Mo (Im-3m), cleavage through a sheet of interstitial B in the (100) plane, 2.52 B per nm² or 1 per 4 primitive cells of the plane, neutral cell, cut between atomic planes 1.58 Å apart; RPBE on rescaled r2SCAN geometries (remark: not checked against measurements; may be of another magnetic state); change in rigid work of separation per B atom relative to the pure crystal -1.46 eV; critical stress σ$_c$ for rigid cleavage, estimated at the r²SCAN peak-stress opening 35.3 GPa; relative change in maximum cleavage stress with respect to the pristine crystal, estimated at the separation where the r²SCAN traction peaks -4.9 %